Calculated properties

With DFT (r2SCAN), we obtain for Ta3AlO9 (space group C2/c) an elastic shear modulus of 31 GPa and a Young modulus of 77 GPa. With DFT (r2SCAN), we obtain for NiTiAs (space group Pnma) an elastic shear modulus of 72 GPa and a Young modulus of 190 GPa. With r2SCAN+rVV10, we obtain for Sn3BaS4 (space group R-3m) an elastic shear modulus of 29 GPa and a Young modulus of 75 GPa. With DFT (r2SCAN), we obtain for Ag7Na6 (space group R-3m) an elastic shear modulus of 14 GPa and a Young modulus of 38 GPa. Calculations on In5Ir9B4 (space group P-62m) with DFT (r2SCAN) yield an elastic shear modulus of 86 GPa and a Young modulus of 226 GPa. With DFT (r2SCAN), we obtain for ordered SrZr0.5Ti0.5O3 (space group Fm-3m) an elastic shear modulus of 105 GPa and a Young modulus of 263 GPa. With DFT (r2SCAN), we obtain for CrLaAsO (space group P4/nmm) an elastic shear modulus of 36 GPa and a Young modulus of 95 GPa. Calculations on Ga2Fe5Si (space group C2/m) with DFT (r2SCAN) yield an elastic shear modulus of 46 GPa and a Young modulus of 125 GPa. Calculations on InAu3Li (space group Cm) with DFT (r2SCAN) yield an elastic shear modulus of 28 GPa and a Young modulus of 77 GPa. With DFT (r2SCAN), we obtain for Si2C6H18S (space group C2/c) an elastic shear modulus of 2 GPa and a Young modulus of 5 GPa. With r2SCAN+U, we obtain for K2VO3 (space group Cmcm) an elastic shear modulus of 30 GPa and a Young modulus of 77 GPa. With r2SCAN+rVV10, we obtain for bismuth diselenide (space group C2/m) an elastic shear modulus of 16 GPa and a Young modulus of 40 GPa. With DFT (r2SCAN), we obtain for Tc2WZr (space group Fm-3m) an elastic shear modulus of 119 GPa and a Young modulus of 309 GPa. With DFT (r2SCAN), we obtain for PbCu2Th2 (space group Cmmm) an elastic shear modulus of 31 GPa and a Young modulus of 83 GPa. Calculations on CuGeAsSe (space group Pca21) with DFT (r2SCAN) yield an elastic shear modulus of 35 GPa and a Young modulus of 90 GPa. With r2SCAN+rVV10, we obtain for Li3TeSe3Cl (space group R3m) an elastic shear modulus of 7 GPa and a Young modulus of 18 GPa.